According to LDA, a (010) slab of orthorhombic Ga3NPAs [No. 44] (7.4 Å film) (remark: doubtful: it includes the strain energy of another functional's geometry) has a surface energy of 0.84 J/m2.

At the PBEsol level, a (11-20) slab of rhombohedral Zr2Ni3Sn2 [No. 160] (4.3 Å film) shows a surface energy of 1.73 J/m2.

According to HSE06, a (11-20) slab of trigonal BaPtTeO6 [No. 149] (10.5 Å film) (remark: doubtful: the cells may differ in a second way, such as a distortion that only some of them made, so their differences needn't come from the stated change) has a surface energy of 1.38 J/m2.

According to HSE06, the (010) surface of K3LaF6 [C2/m] (6.7 Å film) has a surface energy of 0.24 J/m2.

At the rev-vdW-DF2 level, a (110) slab of tetragonal SrRhAuGa2 [No. 129] (4.4 Å film) (remark: doubtful: it includes the strain energy of another functional's geometry) shows a surface energy of 1.14 J/m2.

At the PBEsol level, a (001) slab of monoclinic Nb2O2F3 [No. 15] (8.1 Å film) shows a surface energy of 1.02 J/m2.

According to HSE06, a (11-20) slab of trigonal Mg6Pd2Zn [No. 164] (9.2 Å film) (remark: doubtful: it includes the strain energy of another functional's geometry) has a surface energy of 0.86 J/m2.

At the r²SCAN level, a (10-11) slab of rhombohedral AgCu2Al4 [No. 166] (12.0 Å film) shows a surface energy of 1.17 J/m2.

According to vdW-DF2, a (11-20) slab of rhombohedral Ti3NiS6 [No. 148] (11.5 Å film) (remark: doubtful: it includes the strain energy of another functional's geometry) has a surface energy of 0.47 J/m2.

At the PBEsol level, a (110) slab of cubic InNiSb [No. 216] (8.7 Å film) shows a surface energy of 0.72 J/m2.

According to N12, a (001) slab of tetragonal Mg2PdSn2 [No. 141] (4.9 Å film) has a surface energy of 0.86 J/m2.

At the EAM (force field) level, a (11-20) slab of rhombohedral TiCu2Al4 [No. 160] (7.0 Å film) shows a surface energy of 1.25 J/m2.

At the r2SCAN+D3(BJ)+SOC level, the (010) surface of Ti4TaRu [C2/m] (4.5 Å film) (remark: doubtful: it includes the strain energy of another functional's geometry) shows a surface energy of 2.56 J/m2.

At the optB88-vdW level, a (010) slab of orthorhombic WMo [No. 67] (6.7 Å film) (remark: doubtful: it includes the strain energy of another functional's geometry) shows a surface energy of 3.33 J/m2.

According to PBEsol, a (100) slab of tetragonal Hg5Se2Te3 [No. 119] (4.5 Å film) has a surface energy of 0.15 J/m2.

At the PBEsol level, the (11-20) surface of CdS [R3m] (4.1 Å film) shows a surface energy of 0.35 J/m2.

At the r²SCAN level, a (001) slab of orthorhombic CrCo2 [No. 63] (9.8 Å film) (remark: doubtful) shows a surface energy of 2.02 J/m2.

According to SevenNet-l3i5 (machine-learned potential), a (010) slab of orthorhombic Ag2GeS2Te [No. 44] (5.9 Å film) has a surface energy of 0.19 J/m2.

At the PBEsol level, the (100) surface of InAl2Sb3 [C2] (13.3 Å film) shows a surface energy of 0.53 J/m2.

According to SG4, a (11-20) slab of rhombohedral Ba3SrPt3 [No. 148] (9.3 Å film) (remark: doubtful: it includes the strain energy of another functional's geometry) has a surface energy of 0.57 J/m2.

According to LDA, the (110) surface of AlY [Pm-3m] (7.6 Å film) (remark: doubtful: it includes the strain energy of another functional's geometry) has a surface energy of 1.38 J/m2.

According to r²SCAN, a (110) slab of tetragonal Ru2CoNi2Al5 [No. 99] (8.3 Å film) has a surface energy of 2.14 J/m2.

At the r²SCAN level, a (11-20) slab of trigonal Ta3W2Mo [No. 156] (9.1 Å film) shows a surface energy of 2.91 J/m2.

According to r²SCAN, the (11-20) surface of LiBaP [P-6m2] (8.7 Å film) has a surface energy of 0.72 J/m2.

At the r²SCAN level, a (110) slab of tetragonal Y5Ru4Ni [No. 123] (7.1 Å film) shows a surface energy of 1.71 J/m2.

At the r²SCAN level, a (101) slab of tetragonal Ti3CoPd2 [No. 123] (10.8 Å film) (remark: doubtful) shows a surface energy of 2.09 J/m2.

At the PET-MAD-S 1.6 (machine-learned potential) level, a (110) slab of tetragonal Ta2NbRu3 [No. 123] (6.4 Å film) shows a surface energy of 2.60 J/m2.

At the HSE06 level, a (0001) slab of rhombohedral InSnBr3 [No. 148] (14.2 Å film) (remark: doubtful: it includes the strain energy of another functional's geometry) shows a surface energy of 0.04 J/m2.

According to MACE-MPA-0 (machine-learned potential), a (11-20) slab of trigonal ScPbIO6 [No. 149] (5.4 Å film) has a surface energy of 0.82 J/m2.

According to r²SCAN, a (11-20) slab of trigonal GaAl3P3As [No. 156] (7.8 Å film) has a surface energy of 0.84 J/m2.

At the PBEsol level, a (10-11) slab of rhombohedral Ta5Ni8 [No. 166] (12.2 Å film) shows a surface energy of 2.78 J/m2.

At the PBEsol level, the (11-20) surface of SrPtPdO6 [P312] (5.2 Å film) shows a surface energy of 1.19 J/m2.